| crystal | case | functional | remark | length of the new O-Sn bond in the product [Å] | length of the new H-O bond in the product [Å] |
|---|---|---|---|---|---|
| pristine rutile SnO$_2$(110) | ligand transfer O* + Hacac → O-H* + acac*, which hands acac to a top Sn atom (originally bonded to 5 O), A = 1.29 nm² per surface cell | r2SCAN+rVV10 | sensitive to the slab's thickness | 2.06 | 0.97 |